Computed values

Within rev-vdW-DF2, dissociation of adsorbed CH3CH(CH3)NCHCH into CH3C(CH3)NCHCH* and H* on Al-terminated NiAl(100) (remark: not checked against measurements) is found to have a reaction energy with each species adsorbed separately of 0.27 eV.
Within r²SCAN+rVV10//rev-vdW-DF2, the reaction MoBr* + H* → Mo* + HBr* on Si-terminated hexagonal MoSi2(10-11) (remark: this method puts whole depositions too far uphill) is found to have a reaction energy with each species adsorbed separately of 2.77 eV.
Within RPBE//rev-vdW-DF2, the elementary reaction ZrF4(ads) + SiCl3(ads) → ZrF3(ads) + SiCl3F(ads) on the Si-terminated (021) surface of ZrSi2 in the c < a < b setting (remark: this method puts whole depositions too far uphill) is found to have a reaction energy with each species adsorbed separately of 0.22 eV.
Within rev-vdW-DF2//r²SCAN+rVV10, the etch step (*N)3SiF + HF(g) + HF(g) → (*N)2SiF2 + *NH + HF(g) (HF breaking the Si-N back bond, with a second HF as the proton's relay) on F/NH-terminated a-Si3N4 (4.3 F/nm², 4.3 NH/nm²) (Si site with initial bond lengths Si-F 1.58 Å and Si-N 1.73, 1.77, 1.80 Å, breaking the 1.80 Å bond, 1.16 nm² cell) (remark: not checked against measurements; its edge-sharing tetrahedra may be unusually reactive; one patch of a glass that a learned potential made; one site of one small amorphous model; the surface is metastable, as it has a lower form) is found to have a ΔE_rxn with reactants and products at infinite separation of -1.81 eV, a relative energy of the adsorbed product state (separated reactants = 0) of -2.45 eV and a desorption energy E_des of the volatile product of 0.64 eV.
Within PBE0-D3(BJ) on r²SCAN+rVV10 geometries, the reaction Ga-O + NH3 → Ga-NH2 + H-O of one molecule with one Ga-O bond in vitreous Ga2O3 (lowest identified by screening such bonds) (remark: the same calculation in r2SCAN+rVV10 missed its lab check on reaction energies; a learned potential made the glass; the search is unsure in glasses with a metal; the attacked bond doesn't fully break; includes a lasting rearrangement of the glass) is found to have an overall reaction energy from the free gas molecule and guest-free glass to the product (negative if downhill) of -1.07 eV.
The etch step (*Si)2(*SiH)Si• + PF5(g) → (*Si)2(*SiH)SiF + PF4(g) (the dangling bond taking F from PF5) on Si(100)-(2×1), with one H on each dimer atom (1.18 nm² cell) was studied in RPBE//r²SCAN+rVV10 (remark: not checked against measurements; other bonds change too), where its ΔE_rxn with reactants and products at infinite separation equals -0.47 eV, its relative energy of the adsorbed product state (separated reactants = 0) equals 0.03 eV and its desorption energy E_des of the volatile product equals -0.49 eV.
Within rev-vdW-DF2, the step with initial state cyclo[C(CH2CH3)(O)CHCCCH]* and final state CH3CH2C(O)CHCCCH* on Ir (100) (remark: not checked against measurements) is found to have a reaction energy with each species adsorbed separately of -0.41 eV.
Within r²SCAN+rVV10//rev-vdW-DF2, the reaction ZrCpCl3* + Al* → ZrCpCl2* + AlCl* on Al-terminated D023-ZrAl3(110) (remark: this method puts whole depositions too far uphill) is found to have a reaction energy with each species adsorbed separately of -0.23 eV.
Within optB88-vdW//rev-vdW-DF2, the reaction NH3* → NH2* + H* on Rh(111) precovered with 1.3 hfac per nm² (1.57 nm² cell, hfac: hexafluoroacetylacetonate) (remark: not checked against measurements) is found to have a reaction energy with each species adsorbed separately of 0.52 eV.
the surface reaction NH3_ads + I_ads → NH2_ads + HI_ads on Si-terminated Mo5Si3(110) was studied in rev-vdW-DF2 (remark: not checked against measurements), where its reaction energy with each species adsorbed separately equals 1.13 eV.
the reaction Ni(acac)2* → Ni(CH3C(O)CHC(CH2)O)(acac)* + H* on Ni/Si-terminated NiSi(010) (axes b < a < c) (acac: acetylacetonate) was studied in RPBE//rev-vdW-DF2 (remark: this method puts whole depositions too far uphill; may include a sideways shift of the top layer, which this method favours), where its reaction energy with each species adsorbed separately equals -0.53 eV.
Within rev-vdW-DF2//r²SCAN+rVV10, the ligand transfer F* + SiCl2(CH3)2 → Cl* + SiFCl(CH3)2, which hands Cl to a top Sc atom (originally bonded to 6 F) on hexacoordinate site on the (100) face of ScF3 (periodic surface cell, 1.62 nm² in area) (remark: not checked against measurements; other bonds change too) is found to have a ΔE (separated reactants → separated products) of -0.22 eV, a reaction energy with products still adsorbed, relative to the separated reactants of -1.04 eV and a desorption energy of the product molecule of 0.82 eV.
dissociation of adsorbed cyclo[CCCH2CHCCHCH2CH] into cyclo[CCCHCH2CHCCHCH]* and H* on Pt(111) was studied in optB88-vdW//rev-vdW-DF2 (remark: not checked against measurements), where its reaction energy with each species adsorbed separately equals 0.21 eV.
The reaction Si-O + HCl → Si-Cl + H-O of one molecule with one Si-O bond in standard-density a-SiO2 network prepared by the bond-switch technique (at a typical Si–O–Si linkage of 156°, breaking bond 1.62 Å, target Si bonded to 4 O, leaving O to 2 Si) was studied in rev-vdW-DF2 on r²SCAN+rVV10 geometries (remark: the same calculation in r2SCAN+rVV10 missed its lab check on reaction energies; the glass is a bond-switching model; the attacked bond doesn't fully break), where its overall reaction energy from the free gas molecule and guest-free glass to the product (negative if downhill) equals 1.25 eV.
Within optB88-vdW//rev-vdW-DF2, the reaction N2H4* → 2 NH2* on Ru(10-15) precovered with 0.6 cymene per nm² (1.69 nm² cell, cymene: p-cymene) (remark: not checked against measurements; the search may have missed a lower arrangement of the layer) is found to have a reaction energy with each species adsorbed separately of -2.50 eV.
Within RPBE//r²SCAN+rVV10, the etch step (*Ge)(*GeH)2GeH + F2(g) → (*Ge)(*GeH)2GeF + HF(g) (F2 replacing H) on Ge(110) surface with each topmost Ge atom bonded to one H atom (simulation box with 1.36 nm² in-plane area) (remark: not checked against measurements) is found to have a ΔE_rxn with reactants and products at infinite separation of -5.74 eV.
The reaction Si-O + H2 → Si-H + H-O of one molecule with one Si-O bond in amorphous ZrSiO4 (at one 1.59 Å bond picked for a low transition state, with the attacked Si bonded to 4 O, and the leaving O to 1 Si and 1 Zr at an angle of 126° to the bond) was studied in r²SCAN+rVV10 (remark: this method missed its lab check on reaction energies; a learned potential made the glass; other bonds change too; the search is unsure in glasses with a metal; the attacked bond doesn't fully break), where its overall reaction energy from the free gas molecule and guest-free glass to the product (negative if downhill) equals 1.09 eV.
The ligand transfer O* + SO2Cl2 → O-SO2Cl* + Cl*, which hands Cl to a top Al atom (originally bonded to 3 O) on bare α-Al2O3(0001) (1.37 nm² cell) was studied in HSE06-D3(BJ)//r²SCAN+rVV10 (remark: not checked against measurements; includes a rearrangement of the surface), where its energy of the product relative to the separated reactants equals -2.78 eV.
The ligand transfer F* + HCl → Cl* + HF, which hands Cl to the added Zn atom (originally bonded to 5 F) on ZnF2(110) slab with one more ZnF2 unit (periodic surface cell, 1.65 nm² in area) was studied in ωB97M-V//r²SCAN+rVV10 (remark: not checked against measurements; the product has a lower form), where its ΔE (separated reactants → separated products) equals -0.08 eV and its desorption energy of the product molecule equals 0.76 eV.
The reaction Si-H + H2S → Si-SH + H2 of one molecule with one Si-H bond in non-crystalline SiC hydrogenated to 42 at.% H (cell formula Si40C44H60) (single site chosen for low TS energy, bond length: 1.5 Å, attacked Si coordination: 1 H + 3 C, leaving H coordination: 1 Si) was studied in r²SCAN on r²SCAN+rVV10 geometries (remark: the same calculation in r2SCAN+rVV10 missed its lab check on reaction energies; the glass is a bond-switching model), where its ΔEr (free gas + empty glass → reacted glass + free gaseous byproduct, < 0 if favorable) equals -0.23 eV.
The reaction As-As + HF → As-F + H-As of one molecule with one As-As bond in amorphous As2Se3 (at one 2.51 Å bond picked as typical, with the attacked As bonded to 2 Se and 1 As, and the leaving As to 2 Se and 1 As at angles of 94° and 101° to the bond) was studied in r²SCAN+rVV10 (remark: this method missed its lab check on reaction energies; a learned potential made the glass), where its overall reaction energy from the free gas molecule and guest-free glass to the product (negative if downhill) equals 0.74 eV.
the reaction Si2H6* → 2 SiH3* on Si-terminated CoSi2(111) precovered with 6.3 CH2CHCH2 per nm² (1.12 nm² cell) was studied in RPBE//rev-vdW-DF2 (remark: not checked against measurements; the surface itself rearranges; the layer rearranges into a higher form than its reference, and a lower one may exist; the search may have missed a lower arrangement of the layer), where its reaction energy with each species adsorbed separately equals 1.56 eV.
the surface reaction CHCHCHCHCHCCHCH* → CHCHCCHCH* + CHCHCH* on η2 CuAl(001) (Al/Cu termination, b < c < a setting) was studied in r²SCAN+rVV10//rev-vdW-DF2 (remark: not checked against measurements), where its reaction energy with each species adsorbed separately equals -0.41 eV.
Within HSE06-D3(BJ)//r²SCAN+rVV10, the reaction O-H* + O-Sn(NMe2)3* → (O)2Sn(NMe2)2* + HNMe2 (later ligand exchange; following O-H* + Sn(NMe2)4 → O-Sn(NMe2)3* + HNMe2; the grafted Sn is bonded to two O of the surface) on monoclinic HfO2(-111) ALD starting surface with 2.3 terminal hydroxyls and 2.3 bridging hydroxyls (OH) per nm² (slab model with a 1.31 nm² lateral cell) (remark: not checked against measurements; other bonds change too) is found to have a reaction energy with products at infinite separation of 1.89 eV and a desorption energy E_des (gaseous product) of 1.09 eV.